Simulation summary

## N(Si)2 dangling-bond defect near the Si(001)/Si4O5N2 interface, 4.5 Å into the amorphous Si4O5N2 from interface 2
HSE06 results
remark: one site in one model; shallow levels aren't counted
defect charge stable across the Si bandgap: -1 e

## CHNH* dissociation to CNH* + H* at the (0001) surface of ruthenium
rev-vdW-DF2 results
remark: not checked against measurements
reaction energy at infinite separation of the adsorbed species: 0.05 eV

## (10-12)[1-210] symmetric tilt grain boundary in hcp Os
RPBE results
remark: not checked against measurements
work of separation, W_sep: 5.59 J/m^2

## the reaction MoCl4* → MoCl3* + Cl* on Mo(110) precovered with 5.3 H per nm², 1.12 nm² cell
optB88-vdW//rev-vdW-DF2 results
remark: the same calculation in rev-vdW-DF2 missed its lab check on clean surfaces' barriers; the barrier may be too low, as DFT didn't follow the whole path
transition-state energy referenced to the vapour-phase reactant: -5.32 eV
TS energy shift, covered minus clean surface, gas-referenced: 0.15 eV